Calculated properties

We ran PET-OMat-S (machine-learned potential) on PtNi3SiGe3 (Pm) and found that its cell volume per atom is 14.1 A^3/atom. We ran r²SCAN on ScTa3Fe8 (P3m1) (ferromagnetic configuration) and found that its density of states within about 0.4 eV of the Fermi energy is 0.738 states/eV per atom, its electron spin polarization in an energy window around EF is 14.85 % and its maximum atom-resolved spin moment is 2.409 μB.